[r2SCAN] LaYS2 (P4/mmm): basal-plane ρλ = 10.87 10⁻¹⁶ Ω m², ρλ along the c-axis = 10.47 10⁻¹⁶ Ω m²
[vdW-DF-C09] PdAu2In (P4/mmm, tetragonal): N(E) within ~0.2 eV of E_F = 0.426 states/eV per atom, Fermi-surface average of v_F = 7.108 10⁵ m/s